crystal & case & functional & remark & result \\
\hline
H interstitial in 5:1:3 (In:Ga:Zn) amorphous In-Ga-Zn oxide & 168-atom supercell, sample 4, E_F at the CBM, referenced to ½H₂ & HSE06 & a learned potential made the glass; the activation energy is too high, to judge by measurements & lowest formation energy plus long-range migration barrier (charge +1) 0.10 eV \\
H interstitial in 3:2:1 (In:Ga:Zn) amorphous In-Ga-Zn oxide & 174-atom supercell, sample 7, E_F at the CBM, referenced to ½H₂ & r2SCAN & a learned potential made the glass; the activation energy is too high, to judge by measurements & lowest formation energy plus long-range migration barrier (charge +1) 0.00 eV \\
interstitial H in amorphous InGaZnO₄ (cooling rate of 3 × 10¹² K/s) & 168-atom supercell, sample 8, E_F at the CBM, referenced to ½H₂ & HSE06 (relaxed in HSE06) & a learned potential made the glass; the activation energy is too high, to judge by measurements & lowest formation energy plus long-range migration barrier (charge +1) 0.33 eV \\
H interstitial in 1:3:6 (In:Ga:Zn) amorphous In-Ga-Zn oxide & 154-atom supercell, sample 5, E_F at the CBM, referenced to ½H₂ & HSE06 (relaxed in HSE06) & a learned potential made the glass; the activation energy is too high, to judge by measurements & lowest formation energy plus long-range migration barrier (charge +1) 0.49 eV \\
interstitial H in amorphous In-Ga-Zn oxide (In:Ga:Zn = 4:1:1) & 174-atom sample no. 2, Fermi level at the conduction band minimum, against ½H2 & HISS & a learned potential made the glass; the activation energy is too high, to judge by measurements; the highest saddle's energy is only estimated & lowest formation energy plus long-range migration barrier (charge +1) 0.42 eV \\
interstitial H in amorphous In-Zn oxide (In:Zn = 1:2) & 156-atom sample no. 4, Fermi level at the conduction band minimum, against ½H2 & r2SCAN & a learned potential made the glass; the activation energy is too high, to judge by measurements & lowest formation energy plus long-range migration barrier (charge +1) -0.22 eV \\
interstitial H in amorphous In-Ga oxide (In:Ga = 2:1) & 180-atom sample no. 6, Fermi level at the conduction band minimum, against ½H2 & DD-PBE0 & a learned potential made the glass; the activation energy is too high, to judge by measurements & lowest formation energy plus long-range migration barrier (charge +1) 0.56 eV \\
H interstitial in 2:2:1 (In:Ga:Zn) amorphous In-Ga-Zn oxide & 168-atom supercell, sample 2, E_F at the CBM, referenced to ½H₂ & DD-PBE0 & a learned potential made the glass; the activation energy is too high, to judge by measurements & lowest formation energy plus long-range migration barrier (charge +1) 0.66 eV \\
missing oxygen atom in amorphous In-Ga-Zn oxide with In, Ga and Zn in the atomic ratio 3:1:1 & 168-atom supercell, sample 3, E_F at the CBM, referenced to ½O₂ & HSE06 (relaxed in HSE06) & a learned potential made the glass; not checked against measurements; the highest saddle's energy is only estimated & lowest formation energy plus long-range migration barrier (charge +2) 3.28 eV \\
vacant O site in amorphous Ga–Zn oxide (Ga:Zn = 1:1) & sample-averaged, E_F = CBM, ½O₂ reference & HSE06 (relaxed in HSE06) & a learned potential made the glass; not checked against measurements & lowest formation energy plus long-range migration barrier (charge +2) 4.95 eV \\
interstitial H in amorphous Ga-Zn oxide (Ga:Zn = 1:5) & 150-atom sample no. 6, Fermi level at the conduction band minimum, against ½H2 & HSE06 & a learned potential made the glass; the activation energy is too high, to judge by measurements & lowest formation energy plus long-range migration barrier (charge +1) 0.46 eV \\
vacant O site in amorphous In–Zn oxide (In:Zn = 2:1) & 168-atom supercell, sample 1, E_F at the CBM, referenced to ½O₂ & HISS & a learned potential made the glass; not checked against measurements & lowest formation energy plus long-range migration barrier (charge +2) 3.15 eV \\
interstitial H in non-crystalline In-Ga oxide of metal ratio In:Ga = 1:2 & 180-atom supercell, sample 1, E_F at the CBM, referenced to ½H₂ & HISS & a learned potential made the glass; the activation energy is too high, to judge by measurements & lowest formation energy plus long-range migration barrier (charge +1) 1.07 eV \\
interstitial H in amorphous Ga-Zn oxide (Ga:Zn = 1:2) & mean over samples, Fermi level at the conduction band minimum, against ½H2 & HSE06 & a learned potential made the glass; the activation energy is too high, to judge by measurements & lowest formation energy plus long-range migration barrier (charge +1) 0.71 eV \\
H interstitial in 1:4:1 (In:Ga:Zn) amorphous In-Ga-Zn oxide & 174-atom supercell, sample 7, E_F at the CBM, referenced to ½H₂ & DD-PBE0 & a learned potential made the glass; the activation energy is too high, to judge by measurements & lowest formation energy plus long-range migration barrier (charge +1) 1.07 eV \\
interstitial H in non-crystalline In-Ga oxide of metal ratio In:Ga = 3:1 & 180-atom supercell, sample 6, E_F at the CBM, referenced to ½H₂ & r2SCAN & a learned potential made the glass; the activation energy is too high, to judge by measurements & lowest formation energy plus long-range migration barrier (charge +1) -0.14 eV \\
interstitial H in amorphous In-Ga-Zn oxide (In:Ga:Zn = 2:1:3) & 162-atom sample no. 5, Fermi level at the conduction band minimum, against ½H2 & r2SCAN & a learned potential made the glass; the activation energy is too high, to judge by measurements & lowest formation energy plus long-range migration barrier (charge +1) -0.04 eV \\
interstitial H in amorphous Ga2O3 & 180-atom sample no. 1, Fermi level at the conduction band minimum, against ½H2 & r2SCAN & a learned potential made the glass; the activation energy is too high, to judge by measurements & lowest formation energy plus long-range migration barrier (charge +1) 1.00 eV \\
vacant O site in amorphous In–Ga oxide (In:Ga = 1:1) & 180-atom supercell, sample 4, E_F at the CBM, referenced to ½O₂ & r2SCAN & a learned potential made the glass; not checked against measurements; corrected for the glass's own relaxation & lowest formation energy plus long-range migration barrier (charge +2) 3.25 eV \\
H interstitial in 3:1:2 (In:Ga:Zn) amorphous In-Ga-Zn oxide & 168-atom supercell, sample 7, E_F at the CBM, referenced to ½H₂ & HSE06 & a learned potential made the glass; the activation energy is too high, to judge by measurements & lowest formation energy plus long-range migration barrier (charge +1) 0.14 eV \\
H interstitial in 3:1:2 (In:Sn:Zn) amorphous In-Sn-Zn oxide & 145-atom supercell, sample 1, E_F at the CBM, referenced to ½H₂ & r2SCAN & a learned potential made the glass; the activation energy is too high, to judge by measurements & lowest formation energy plus long-range migration barrier (charge +1) -0.29 eV \\
vacant O site in amorphous In–Zn oxide (In:Zn = 1:1) & 162-atom supercell, sample 1, E_F at the CBM, referenced to ½O₂ & HSE06 & a learned potential made the glass; not checked against measurements; corrected for the glass's own relaxation & lowest formation energy plus long-range migration barrier (charge +2) 2.88 eV \\
H interstitial in 1:1:4 (In:Ga:Zn) amorphous In-Ga-Zn oxide & 156-atom supercell, sample 6, E_F at the CBM, referenced to ½H₂ & HISS & a learned potential made the glass; the activation energy is too high, to judge by measurements & lowest formation energy plus long-range migration barrier (charge +1) 0.64 eV \\
interstitial H in non-crystalline In-Zn oxide of metal ratio In:Zn = 5:1 & 174-atom supercell, sample 3, E_F at the CBM, referenced to ½H₂ & DD-PBE0 & a learned potential made the glass; the activation energy is too high, to judge by measurements; corrected for the glass's own relaxation & lowest formation energy plus long-range migration barrier (charge +1) -0.24 eV \\